Calculated properties

Q: What does HSE06 on r²SCAN geometries give for a Ga atom (bonded to 4 O; 2.83 Å from the defect) at interstitial H (charge -1; as a hydroxyl; nearest metals Zn at 2.5 Å, Zn at 2.6 Å, Zn at 2.7 Å, Ga at 2.8 Å and Ga at 2.8 Å) in amorphous In-Ga-Zn oxide (In:Ga:Zn = 1:3:6) (remark: such values missed their lab check; a learned potential made the glass; metals trap two of the electrons, and in HSE06 such forms are almost never as stable as charge +1)?
A: The gallium-71 quadrupolar coupling C_Q is 11.8 MHz.

Q: What does RPBE on r²SCAN geometries give for interstitial silver (Ag_i) diffusion in tetragonal molybdenum disilicide (MoSi2) in I4/mmm (remark: not checked against measurements)?
A: The migration energy in the (001) plane is 2.38 eV and the migration barrier in all three dimensions is 3.02 eV.

Q: What does r²SCAN+rVV10 give for rutile-phase TiO2 ((110) film at -1% biaxial strain, space group Imma, the ideal rutile cell's axes a ≤ b) (remark: this method missed its lab check; r2SCAN+rVV10 missed a lab check of how strain shifts anatase's soft mode; undoped rutile TiO2 comes out much too soft)?
A: The frequency of the a-polarised soft phonon is 97 cm⁻¹, the soft-mode wavenumber along b is 97 cm⁻¹, the soft-mode frequency (E ∥ c) is 98 cm⁻¹, the soft-mode fraction of the ionic dielectric constant along a is 0.17, the fraction of the b-axis ionic permittivity due to the soft mode is 0.17 and the c-axis soft-mode contribution normalized to the c-axis ionic dielectric constant is 0.31.

Q: What does rev-vdW-DF2 give for an extra S atom on the surface of free-standing puckered monolayer GeS (remark: such values missed their lab check)?
A: The (+/0) donor level above the valence band is -0.23 eV, the donor ionization energy (+/0) is 1.89 eV, the vacuum-referenced (+1/0) charge transition level is -5.39 eV, the acceptor ionization energy (0/-) is 1.55 eV, the (0/-) acceptor level below the conduction band is 0.10 eV and the vacuum-referenced (0/-1) charge transition level is -3.60 eV.

Q: What does transition-state theory on optB88-vdW//r²SCAN+rVV10 give for the reaction O-H* + AlMe2(OiPr) → O-AlMe(OiPr)* + CH4 (AlMe2(OiPr) = isopropoxodimethylaluminium) at a full inhibitor layer of (dimethylamino)trimethylsilane (bound by SiMe3(NMe2) + H* → SiC3H9* + C2H7N; 2.8 per nm²) on amorphous SiO2 with 4.1 OH per nm² (1.45 nm² cell, gas at 10 Pa) (remark: not checked against measurements; one patch of a glass that a learned potential made; the slab has a lower form; with estimated vibrations)?
A: The log10 of the forward rate constant from the adsorbed state (s⁻¹) at 250 °C is 0.5.

Q: What does DFT (r2SCAN) give for W in Im-3m (in tension along [221], other stresses relaxed)?
A: The transverse strain ε_[1-10] under an applied tensile strain of 1% is -0.3 %, the transverse strain ε_[1-10] under an applied tensile strain of 2.5% is -0.8 %, the transverse strain ε_[1-10] under an applied tensile strain of 5% is -1.5 %, the transverse strain ε_[1-10] under an applied tensile strain of 7.5% is -2.0 %, the transverse strain ε_[1-10] under an applied tensile strain of 10% is -2.5 % and the transverse strain ε_[1-10] under an applied tensile strain of 12.5% is -2.8 %.

Q: What does r²SCAN+rVV10 give for rock salt Al0.67Sc0.33N with Mg on 6.25% of the cation sites and compensating vacancies on 2.08% of the N sites (stress-free, one quasi-random Al29Sc16Mg3N47 cell) (remark: this method missed its lab check)?
A: The ΔE vs. wurtzite (B4) is 56.2 meV per formula unit.

Task: estimate the PBEsol ΔSCF on r²SCAN+rVV10 geometries result for a Cl atom (bonded to Al; accepting an H bond from O) of intact adsorbed AlMe2Cl on TiN(111) slab capped by a complete O plane in place of the next N plane, with one O–H bond per three capping O atoms (areal coverage of 1.08 per square nanometer) (remark: not checked against measurements; an idealized termination; the hole is probably overscreened in this small cell).
Answer: core-level Cl 2p3/2 binding-energy shift (relative to Cl bonded to Al in gaseous AlMe2Cl, after adding the adsorbate-free surface's work function) -2.73 eV

Task: estimate the ωB97M-V without VV10//ωB97X-D3(BJ) result for gaseous ZnEt2(thf) (name: diethyl(tetrahydrofuran)zinc) (remark: not checked against measurements).
Answer: mean static electronic polarizability volume α′ 19.1 Å³

Task: estimate the harmonic transition-state theory on RPBE//rev-vdW-DF2 result for MoOCl3(ads) → MoOCl2(ads) + Cl(ads) on the Mo(321) surface (remark: it probably has a faster way to split; no saddle, as the path falls straight to the products).
Answer: log10 of the rate constant of the forward reaction in s⁻¹ at 200 °C 12.0, log10 of the rate constant of the forward reaction in s⁻¹ at 300 °C 12.1, log10 of the rate constant of the forward reaction in s⁻¹ at 400 °C 12.2, log10 of the reverse rate constant in s⁻¹ at 300 °C, per site at unit coverages 4.0 and log10 of the reactive sticking coefficient at 300 °C 0.0

Task: estimate the DLPNO-CCSD(T)/CBS//B3LYP-D4 plus ωB97M-V/SMD solvation result for the aqueous-phase oxidation of Si(SiH3)2(OH)-SiH3 (a model cluster for silicon) by HO2⁻ at the Si-Si bond (no additional explicit water molecules, 1 M etchant, stepwise oxidation) (remark: this method missed its lab check; with so few waters the separated reactants lie too high, so the etchant seems too reactive).
Answer: largest free energy barrier at 25 °C measured from the reactants or any preceding minimum 43.0 kJ mol⁻¹ and log10 of the pseudo-first-order Eyring rate constant per bond in s⁻¹ at 25 °C and 1 mol/L etchant 5.3

Q: What does r²SCAN ΔSCF on r²SCAN+rVV10 geometries give for a Cl atom (bonded to Ti, and to 2 Ru of the surface; one of 2 alike) of intact adsorbed TiCl4 on bare Ru(0001) (coverage 0.99 per nm²) (remark: not checked against measurements)?
A: The Cl 2p3/2 core-electron binding energy shift (ΔCEBE) relative to Cl bound to Ti in an isolated TiCl4 molecule once the adsorbate-free substrate's work function is added is -2.05 eV, the Cl 2p3/2 XPS shift due to initial-state effects, relative to Ti-bound Cl in TiCl4 vapor, after adding the work function of the surface without adsorbate is 0.58 eV and the Cl 2p3/2 BE shift due to final-state effects, referenced to Cl bound to Ti in TiCl4 vapor (WF of the adsorbate-free surface added to the BE) is -2.63 eV.

Task: estimate the HISS + transition-state theory with a kT/h prefactor result for an N DB (backed by 2 Si) near the Si(110)/nitrided SiO2 interface (0.3 Å into the amorphous SiO2 from interface 2, total charge 0, reaction: N• + H2 → N-H + H) (remark: one path at one site in one model; the released atom ends up bonded, not free; not checked against measurements).
Answer: log10(k_f/s⁻¹) with zero-point energy correction at 125 °C 7.3, log10(k_f/s⁻¹) with zero-point energy correction at 400 °C 9.8, common logarithm of the zero-point-corrected back-reaction rate in s⁻¹ at 125 °C -5.3 and common logarithm of the zero-point-corrected back-reaction rate in s⁻¹ at 400 °C 2.4

Task: estimate the transition-state theory on HSE06-D3(BJ)//r²SCAN+rVV10 result for methylsilane adsorbed on Si0.5Ge0.5(100)-(2×1), with one H on each dimer atom (1.22 nm² cell, gas at 10 Pa) (remark: not checked against measurements; one random arrangement of the alloy).
Answer: log10 of the equilibrium site occupancy (fraction of sites) by the intact molecule at 250 °C, neglecting reactions -7.8

Q: What does r²SCAN+rVV10 give for polar orthorhombic Hf0.5Zr0.5O2 (space group 29) with cation-site Ca at 3.12% and compensating O vacancies on 1.56% of the O sublattice (biaxially strained (+1%) (111) film, single Zr16Hf15CaO63 SQS, coherent polarization reversal, O-crossing path through Pbcm (cation planes traversed)) (remark: this method missed its lab check; real films switch at far lower fields)?
A: The E_c (intrinsic, max. path slope, forward) is 18.3 MV/cm and the intrinsic switching field from the maximum slope of the energy path, backward is 16.6 MV/cm.

Task: estimate the PBEsol + Boltzmann transport with a constant relaxation time result for fluorite-type LaH2 in Fm-3m (r2SCAN structure) (remark: the same calculation in r2SCAN missed its lab check on Hall coefficients for a constant mean free path).
Answer: ordinary Hall effect (OHE) coefficient at 295 K (weak field, negative for electrons) -0.982 ×10⁻¹⁰ m³/C

Q: What does r²SCAN+rVV10 give for a 180° ferroelectric domain wall lying in the (11-20) plane of wurtzite MgTe (armchair inversion domain boundary, +3% biaxial strain perpendicular to the c axis) (remark: not checked against measurements; small changes of the gap are unreliable)?
A: The computed energy gap (of a single domain, on the supercell's k-mesh) is 2.79 eV, the computed energy gap (with the walls, on the supercell's k-mesh) is 2.76 eV, the ΔE_v (relative to single domain) is 0.04 eV and the change in conduction band minimum from the single-domain value is 0.01 eV.

Q: What does scalar-relativistic ωB97M-V give for an isolated pair of neutral Kr and In atoms (lowest electronic state found, relative to the separate atoms) (remark: not checked against measurements)?
A: The pair interaction energy at an interatomic distance of 0.3 Å is 10506.0 eV, the pair interaction energy at an interatomic distance of 0.35 Å is 7147.4 eV, the pair interaction energy at an interatomic distance of 0.4 Å is 5053.5 eV, the pair interaction energy at an interatomic distance of 0.45 Å is 3559.6 eV, the pair interaction energy at an interatomic distance of 0.5 Å is 2577.9 eV and the pair interaction energy at an interatomic distance of 0.6 Å is 1467.2 eV.

Q: What does harmonic transition-state theory on RPBE//rev-vdW-DF2 give for the reaction COH* → OH* + C* on Cu(111)?
A: The log10 of the rate constant of the forward reaction in s⁻¹ at 200 °C is -10.7, the log10 of the rate constant of the forward reaction in s⁻¹ at 300 °C is -6.5 and the log10 of the rate constant of the forward reaction in s⁻¹ at 400 °C is -3.6.

Q: What does ωB97X-D3(BJ) give for gaseous Ni(CO)2(OH2)⁻ (doublet, in loosely held pieces, anion of: aquadicarbonylnickel)?
A: The zero-point energy E_ZP is 1.025 eV, the ω_min (harmonic) is 38 cm⁻¹ and the maximum harmonic vibrational wavenumber is 3802 cm⁻¹.

Q: What does RPBE + transition-state theory with r²SCAN vibrations give for a V_Ca center in tetragonal Al4Ca in I4/mmm (remark: the same calculation in r2SCAN missed its lab check on diffusion in compounds; a lower path may exist)?
A: The log10 of the defect diffusivity in the basal plane in cm²/s at 300 °C is -23.0.

Task: estimate the ωB97M-V//PBE0-D3(BJ) result for the gas-phase reaction Si2Cl6 → SiCl4 + SiCl2 (remark: this method missed its lab check on main-group barriers).
Answer: enthalpy barrier at 298 K for one step 185.7 kJ mol⁻¹

Q: What does hybrid DFT (HSE06) give for interstitial chromium (Cr_i) diffusion in CuAu-I ordered In0.5Ga0.5As (an ordered alloy, path: the lowest for long-range travel within one plane, charge +1) (remark: a rival form or path lies close; not checked against measurements)?
A: The pressure derivative of the migration barrier, dE_m/dP is 4.8 Å³, the biaxial strain sensitivity of the activation energy for migration, (001) plane, tension positive is -23 meV/%, the minimum strain derivative of the migration barrier over orientations, for tensile strain under uniaxial stress along [100] of the tetragonal cell is -14 meV/% and the largest (most positive) strain coefficient of the migration barrier over all orientations, uniaxial tension along tetragonal [100] is -9 meV/%.

Task: estimate the DD-PBE0 on HSE06 geometries result for Ag on Si's site next to interstitial H in diamond cubic Si in Fd-3m (charge -1, spin 1/2, about Cs symmetry, nucleus: Ag with 1 H at 1.76 Å and 4 Si at 2.36 to 2.79 Å, part of the defect, 2.45 Å from the atom with the most spin) (remark: not fully relaxed).
Answer: Voronoi atomic spin population ρ 0.147 electrons